Q: What does DFT (PBEsol) give for ZnS in P63mc (wurtzite structure, in tension along [2-1-10], other stresses relaxed) (remark: not checked against measurements)?
A: The engineering strain corresponding to the ideal tensile strength is 25 %.

Q: What does r2SCAN+rVV10 give for an interstitial chlorine atom in rocksalt lead selenide (remark: the guest may have taken a host atom's site)?
A: The minimum Cl–Se interatomic distance in charge state +1 is 2.82 Å.

Q: What does r2SCAN meta-GGA give for Zn on Ga's site next to a vacancy of As in zinc-blende GaAs in F-43m (net spin 0 μB at charge 0 and 1 μB at charge -1, in a metastable form at charge 0) (remark: one charge is never the lowest (negative U))?
A: The mass-weighted atomic displacement between the relaxed 0 and -1 charge states is 5.44 amu^½ Å and the largest single-atom relaxation between charge states 0 and -1 is 0.60 Å.

Q: What does harmonic transition-state theory on optB88-vdW//rev-vdW-DF2 give for Al(C2H5)3* → Al(C2H5)2* + C2H5* on Al-terminated Al3Ti(110) with 2.9 CH3CH(CH3)O nm⁻² preadsorbed (surface cell area 1.4 nm²) (remark: the same calculation in rev-vdW-DF2 missed its lab check on clean surfaces' barriers; the layer rearranges into a lower form than its reference; any barrier to entering the layer is left out; may be too fast, as any rise to the separated fragments isn't counted)?
A: The log10 of the unblocked reaction probability per gas-surface encounter at 300 °C (no blocking by the layer) is -0.8.

Task: estimate the transition-state theory with Eckart tunneling on PW6B95-D3(BJ)//ωB97X-D3(BJ) result for the vapor-phase oxidative addition (OA) step MoBr4 + H2O → MoH(OH)Br4 (remark: the same calculation in ωB97M-V missed its lab check on rates; a lower saddle may exist; needs a change of spin, so may be far slower; another path, which needs no crossing of spins, may set the rate; may be far slower at low pressure).
Answer: log10 k (k in cm³ molecule⁻¹ s⁻¹, 100 °C, singlet path, high-pressure limit) -41.9, log10 k (k in cm³ molecule⁻¹ s⁻¹, 200 °C, singlet path, high-pressure limit) -35.9, log10 k (k in cm³ molecule⁻¹ s⁻¹, 300 °C, singlet path, high-pressure limit) -31.9 and log10 k (k in cm³ molecule⁻¹ s⁻¹, 400 °C, singlet path, high-pressure limit) -29.0

Task: estimate the r2SCAN with HSE06 band edges result for an iridium atom occupying a gallium lattice site in ordered Ga0.125Al0.875N in #8 (chemically ordered alloy) (remark: such peaks were too low in GaN).
Answer: PL peak position for radiative electron capture by the +1 charge state 2.25 eV

Task: estimate the r2SCAN+rVV10 result for (In, H) co-doped rutile TiO2 (1 Ti-site In and 1 interstitial H in 16 f.u.) (most stable of the configurations tested, unstressed P1 structure, axes as in ideal rutile with a ≤ b) (remark: not checked against measurements; the rutile cell can't hold a distortion that may lower it; undoped rutile TiO2 comes out much too soft; includes local shifts around the defects).
Answer: site-averaged Ti polar displacement δa 0.021 Å, average polar displacement of Ti along b 0.013 Å and average polar shift of Ti in the c direction 0.017 Å

Q: What does PBEsol on HSE06 geometries give for a pair made of a nitrogen atom occupying an oxygen lattice site and a fluorine atom occupying an oxygen lattice site in monoclinic zirconia (charge +1, spin 1/2, on the O site with 3 Zr at a mean 2.09 Å and the O site with 3 Zr at a mean 2.09 Å, about C1 symmetry, nucleus: Zr with 5 O at 2.05 to 2.22 Å, 1 N at 2.13 Å and 1 F at 2.35 Å, 2.13 Å from the atom with the most spin) (remark: this charge is never the stable one)?
A: The net unpaired spin inside the atomic Voronoi polyhedron is -0.004 electrons.

Q: What does r2SCAN+rVV10 give for the etch step Br2(g) → Br (held as an anion, near the surface but with no covalent bond to it) + Br (on the site's own Ge and its neighbour Ge), with the surface's Ge-Ge parted (the first reaction of Br2 near the Ge-Ge back bond of (*Ge)(*GeH)2GeBr) on mono-H-terminated Ge(110), one H per top-layer Ge (1.36 nm² surface cell)?
A: The Br···Br separation in the transition state, a bond that is broken is 2.65 Å and the lower bound on ν‡, the imaginary frequency at the saddle point is 23 1/cm.

Q: What does r2SCAN on HSE06 geometries give for a pair made of an interstitial hydrogen atom and an indium atom occupying a hafnium lattice site in monoclinic hafnium oxide in #14 (charge -1, spin 1/2, about C1 symmetry, nucleus: Hf with 7 O at 2.04 to 2.26 Å, 5.65 Å from the atom with the most spin) (remark: hardly checked against measurements for such a metal; this charge is never the stable one; the orbital term is left out, and may be large; the isotropic part lacks core polarization)?
A: The Hf-177 isotropic HFCC is 15.1 MHz and the dipolar ¹⁷⁷Hf hyperfine coupling constant T (A∥ = a_iso + 2T) is -0.40 MHz.

Task: estimate the r2SCAN molecular dynamics result for one impact of a neutral 15 eV Ar atom on initially clean buckled-dimer Si(100)-p(2×2) with 10.2 Cl atoms added per nm² (straight down the normal, aimed 1.55 Å off the Cl atom sitting 0.7 Å below the top and 1.81 Å off the Cl atom sitting 1.9 Å below the top, slab at 0 K, at the point of strongest force on the projectile) (remark: one trajectory, not a mean).
Answer: F_net on the projectile 11.1 eV/Å, distance between the projectile and the nearest Cl atom 2.07 Å and projectile depth below the topmost host atom (negative if above) -0.35 Å

Task: estimate the r2SCAN+rVV10 result for the etch step Cl2(g) → 2 Cl (each on 1 Cu), with the surface's Cu-Cu formed, and Cu-Cu and Cu-Cu parted (Cl2 breaking its Cl-Cl bond) on (111) face of Cu2O with no preadsorbed species (1.24 nm² surface cell) (remark: the surface is metastable, as it has a lower form; charges from the smooth valence density).
Answer: Σq_Bader (gas-derived atoms, products adsorbed) -1.09 e

Q: What does PBEsol on HSE06 geometries give for an iridium atom occupying a silicon lattice site in β-silicon nitride (charge -1, spin 1, about Cs symmetry, nucleus: Si with 4 N at 1.66 to 1.76 Å, 2.98 Å from the atom with the most spin, mean of 2 alike) (remark: the ground state is unsure; the isotropic part lacks core polarization)?
A: The isotropic part of the ²⁹Si hyperfine tensor is -9.93 MHz and the anisotropic part b of the silicon-29 hyperfine interaction (where A∥ = a + 2b) is 0.72 MHz.

Task: estimate the r2SCAN meta-GGA result for a Ga atom (bonded to 4 O; 3.83 Å from the defect) at an O vacancy holding one H (charge +1; as H on metal; the missing O was bonded to 1 In and 2 Ga; nearest metals Ga at 1.9 Å, In at 2.3 Å, Ga at 2.8 Å, In at 3.5 Å and In at 3.6 Å) in amorphous indium gallium oxide with an atomic In:Ga ratio of 1:1 (remark: not checked against measurements; a learned potential made the glass; without the cell's charged background, about 0.2 eV higher per unit of positive charge; with the core hole its sign may differ).
Answer: Ga 1s binding energy shift without final-state effects, relative to the Ga average in the defect-free film 0.25 eV and Ga 1s binding energy shift without final-state effects, relative to the same atom in the absence of the defect -0.11 eV

Q: What does r2SCAN-D4/SMD//B3LYP-D4 give for the aqueous reaction C2H8O2Si2 (SMILES C[Si]1(C)O[SiH2]O1) + H3PO4 → Si(CH3)2(OSiH2OH)(OP(O)(OH)2) (undissociated molecules at 1 mol/L in pure water, no explicit solvent) (remark: checked against only a few measurements)?
A: The ΔG_rxn at 25 °C is -90.2 kJ/mol.

Task: estimate the PBEsol + Landauer transport result for the Mn-decorated Σ3(112)/[1-10] STGB in fcc-Rh (substitutional at Rh site, 2.83 solute atoms/nm²) (remark: the same calculation in r2SCAN missed its lab check on pure metals' clean boundaries; the solute hardly binds there; the solute's site lies off the boundary plane; what a magnetic solute adds depends strongly on the functional; may not be converged).
Answer: added area-specific resistance vs. the undoped boundary 0.077 fΩ m², AR 0.462 fΩ m², mean electron reflectance 51.6 % and ballistic Landauer conductance per unit area 1.115 ×10¹⁵ S/m²

Q: What does rev-vdW-DF2//r2SCAN+rVV10 give for SiHMe3 adsorbed on bare wurtzite ZnO(10-10) (coverage 0.75 per nm², reacted: split into SiC3H9 (on O) and H (on Zn), 1 Si-H bond opened) (remark: not checked against measurements; other products may be lower)?
A: The adsorption energy of the reacted state relative to the gas-phase molecule (negative if exothermic) is -1.54 eV.

Q: What does HSE06 hybrid DFT give for a pair made of an interstitial hydrogen atom and an yttrium atom occupying a zirconium lattice site in zirconium silicate in #141 (charge -1, spin 1/2, about C1 symmetry, nucleus: Zr with 8 O at 2.16 to 2.35 Å and 1 H at 2.55 Å, with the most spin) (remark: hardly checked against measurements for such a metal; this charge is never the stable one; much of the isotropic part may be the PAW potential's error; the isotropic part is numerically unsure by about 3 MHz; the orbital term is left out, and may be large; the isotropic part lacks core polarization)?
A: The ⁹¹Zr isotropic hyperfine coupling constant is 160 MHz.

Task: estimate the ωB97X-D3(BJ) result for the activated complex in the gas-phase protolytic reaction between MoO2Br2 and CH3SH that yields MoO2(CH3S)Br and HBr (singlet pathway).
Answer: magnitude of ν_imag 287 1/cm and total Hirshfeld charge of the reactant 1 fragment -0.09 e

Task: estimate the PBEsol on HSE06 geometries result for a pair made of a magnesium atom occupying an aluminum lattice site and a magnesium atom occupying an aluminum lattice site in theta-alumina in #12 (charge +1, spin 3/2, on the Al site with 4 O at a mean 1.77 Å and the Al site with 6 O at a mean 1.93 Å, about C1 symmetry, nucleus: O with 3 Al at 1.78 to 1.96 Å, 4.84 Å from the atom with the most spin).
Answer: isotropic ¹⁷O hyperfine constant A_iso -8.82 MHz, ¹⁷O anisotropic hfi parameter (A∥ − a)/2 -11.9 MHz, ¹⁷O quadrupole coupling constant -0.71 MHz and net unpaired spin inside the atomic Voronoi polyhedron 0.222 electrons

Q: What does transition-state theory on PBEsol give for a single Ti adatom at an A step (with a square microfacet) of Pt(111) (remark: the same calculation in r2SCAN+rVV10 missed its lab check on barriers)?
A: The hopping rate per path for step descent at 25 °C is 0.019 s⁻¹, the hopping rate per path for step descent at 100 °C is 14 s⁻¹, the hopping rate per path for step descent at 250 °C is 26000 s⁻¹ and the hopping rate per path for step descent at 400 °C is 1.7e+06 s⁻¹.

Q: What does r2SCAN meta-GGA give for a scandium atom occupying a boron lattice site in zincblende boron arsenide (spin magnetic moments of 1 and 0 μB in charge states +1 and 0, respectively) (remark: it has rearranged away from the named sites; one charge would lose its carrier to a band; such barriers missed their lab check, and real ones can be far lower)?
A: The classical barrier for hole capture at charge state 0 (configuration-coordinate diagram) is 0.14 eV.

Q: What does r2SCAN-D4/SMD//B3LYP-D4 give for the cleavage of the Sc–O bond by H3PO4 in water for the Sc(OH)F(H2O)-OSc(OH)2(H2O) cluster model of Sc2O3 (microsolvated by 3 extra waters, 1 mol/L etchant, metal binds the entering ligand first) (remark: this method missed its lab check; the metal has fewer neighbors than in many solids, so may react far more easily than its film; the metal may hold too few waters; ωB97M-V's barriers on metals are below measured ones; forms with a further bridge, which can be much lower, were left out)?
A: The ΔG‡(25 °C, largest rise from reactants or any earlier minimum) is 44.3 kJ/mol and the common logarithm of the transition-state theory (TST) rate per bond per second in 1 molar etchant at 25 °C is 5.0.

Task: estimate the PBE0-D3(BJ) result for the gas-phase reaction LaCp2(tBu) → LaCp2 + tBu (remark: not checked against measurements).
Answer: reaction entropy at 298 K and 1 bar 219 J/(mol K)

Q: What does TASK give for a Ge vacancy near the SiO2/Si0.5Ge0.5(001) interface (Si0.5Ge0.5 strained to Si) (in the Si0.5Ge0.5, 4.9 Å away from interface 2, site bonded to 2 germanium and 2 silicon atoms) (remark: one site in one model; one charge is only metastable; a nearby site is lower; a lower state of another sort isn't counted; the defect moves or rebonds away from this site; the same calculation in HSE06 missed its lab check)?
A: The ε(-2/-3) − E_VBM, Si0.5Ge0.5 is 1.27 eV.

Q: What does r2SCAN+rVV10 give for TaCl5 on clean Ti(0001) (molecular adsorbate, areal density 0.84 nm⁻²) (remark: the slab's magnetism is unchecked; the slab's magnetism is probably much exaggerated; at best metastable, as a reacted form is lower in r2SCAN+rVV10)?
A: The E_def(surface) is 0.52 eV, the E_def(adsorbate) is 3.42 eV, the interaction energy of the deformed adsorbate and surface is -9.86 eV, the Ec^nl contribution to E_ads is -0.76 eV, the adsorption-induced change in zero-point energy is 0.00 eV and the maximum adsorbate vibrational wavenumber (harmonic approximation) is 326 1/cm.

Task: estimate the r2SCAN+rVV10 result for P42/nmc-phase Hf0.5Zr0.5O2 with 12.5% La and 6.25% Ti cation substitution, compensated by vacancies on 3.12% of the O sites (zero stress, one Hf13Zr13La4Ti2O62 special quasirandom structure (SQS)) (remark: not checked against measurements; the tetragonal cell is distorted, and is tetragonal only on average).
Answer: mean electronic dielectric constant 4.90

Q: What does ωB97X-D3(BJ) give for the activated complex in the gas-phase protolytic reaction between BBr(NH2)2 and NH3 that yields B(NH2)3 and HBr (singlet pathway)?
A: The magnitude of ν_imag is 179 1/cm and the total Hirshfeld charge of the reactant 1 fragment is -0.40 e.

Task: estimate the RPBE//rev-vdW-DF2 result for Si3H8/Si-covered δ-Ni2Si(100) (b < a < c, Ni-terminated, 13.4 Si/nm²) (surface cell area 1.05 nm²) (remark: the same calculation in rev-vdW-DF2 missed its lab check on clean surfaces; an adsorbate has partly split; it may split as it lands; it binds differently on the clean surface).
Answer: change in adsorbate binding energy from the clean surface (positive = weakened, negative = strengthened) 2.56 eV

Task: estimate the r2SCAN+rVV10 result for the ligand transfer F* + CCl4 → Cl* + CFCl3, which hands Cl to a top Zr atom (originally bonded to 6 F) on β-ZrF4(-111) (1.80 nm² cell) (remark: this method missed its lab check on barriers; a lower path may exist; the saddle may be that of another motion).
Answer: activation barrier relative to the adsorbed state 1.30 eV, ETS − E_separated reactants 0.71 eV, reverse barrier from the adsorbed products 1.17 eV and maximum energy climb along the path through desorption, from any state to a later one 1.30 eV

Task: estimate the r2SCAN+rVV10//rev-vdW-DF2 result for Si2H6* on Co–Si-terminated CoSi(100) with 1.9 preadsorbed Cp groups per nm² (surface cell area 1.56 nm²) (remark: the same calculation in rev-vdW-DF2 missed its lab check on clean surfaces; it may split as it lands; the slab's lower magnetic state isn't used).
Answer: surface binding energy of the adsorbate, Eb (negative if bound) -2.70 eV

Q: What does PBEsol on r2SCAN geometries give for Ga on Hf's site in HfN in Fm-3m (rich limits set by the pure elements or spontaneous vacancies, ignoring other compounds) (remark: not checked against measurements)?
A: The heat of solution of bulk gallium at the Hf-rich limit is 4.04 eV and the heat of solution of bulk gallium at the N-rich limit is 2.14 eV.